| compound | space group | system | method | result | experiment |
|---|---|---|---|---|---|
| InZn$_{2}$AgS$_{4}$ | I$\bar{4}$, tetragonal | temperature: 300 | r2SCAN meta-GGA | lattice thermal conductivity in its best direction at 300 K by the Boltzmann equation in r2SCAN 4.22 W/(m K); mean lattice thermal conductivity with one isotope of each element at 300 K by the Boltzmann equation in r2SCAN 3.95 W/(m K); share of the heat-carrying phonons' scattering that is by four-phonon collisions at 300 K by the Boltzmann equation in r2SCAN 27.1 %; free path beyond which half of the heat is carried at 300 K by the Boltzmann equation in r2SCAN 89.1 nm; lattice thermal conductivity along a at 300 K by the Boltzmann equation in r2SCAN 4.22 W/(m K); lattice thermal conductivity along b at 300 K by the Boltzmann equation in r2SCAN 4.22 W/(m K) | - |
| Sc2Pt3Si2 | Pbam | - | r2SCAN meta-GGA | formation energy -1.3 eV per atom | - |
| Ga$_{2}$Te$_{3}$ | Cc, monoclinic | temperature: 300, grain: 1 | r2SCAN meta-GGA | lattice thermal conductivity in its best direction at 300 K by the Boltzmann equation in r2SCAN 3.83 W/(m K); mean lattice thermal conductivity with one isotope of each element at 300 K by the Boltzmann equation in r2SCAN 3.32 W/(m K); share of the heat-carrying phonons' scattering that is by four-phonon collisions at 300 K by the Boltzmann equation in r2SCAN 11.2 %; free path beyond which half of the heat is carried at 300 K by the Boltzmann equation in r2SCAN 78.0 nm; lattice thermal conductivity along a at 300 K by the Boltzmann equation in r2SCAN 3.51 W/(m K); lattice thermal conductivity along b at 300 K by the Boltzmann equation in r2SCAN 2.68 W/(m K) | Ga2Te3 (α, F-43m): thermal conductivity 0.47 W/(m K) (300 K) |
| Ni$_{4}$MgO$_{8}$ | R$\bar{3}$m, rhombohedral | temperature: 600, mass of: Mg, mass: 87.6 | Boltzmann equation in r2SCAN+U, with Mg's mass set to 87.6 | mean width of the phonons, as a share of their frequency, at 600 K by the Boltzmann equation in r2SCAN+U, with one element's mass changed 1.69 %; share of the lattice thermal conductivity that is tunnelling between modes at 600 K by the Boltzmann equation in r2SCAN+U, with one element's mass changed 5.73 %; share of the heat-carrying phonons' scattering that is by four-phonon collisions at 600 K by the Boltzmann equation in r2SCAN+U, with one element's mass changed 8.7 %; free path beyond which half of the heat is carried at 600 K by the Boltzmann equation in r2SCAN+U, with one element's mass changed 18.0 nm | - |
| In$_{2}$NaAs$_{2}$ | C2/m, monoclinic | - | r2SCAN+rVV10 | shear modulus 14 GPa; Young's modulus 38 GPa | - |
| Zn$_{3}$Au$_{3}$Ag$_{2}$(110) slab | P4mm, tetragonal | - | DFT (PBEsol) | work function 4.7 eV | - |
| RhSc$_{3}$Si$_{3}$ | Pnma, orthorhombic | - | r2SCAN, from the optical spectrum | plasma energy of the free electrons 1.79 eV | - |
| TlLi$_{2}$ | Cmcm, orthorhombic | - | r2SCAN meta-GGA | density 6.37 g/cm³; energy above competing phases -9 meV/atom; cohesive energy 2.02 eV/atom; states at Fermi level 0.27 per eV per atom | - |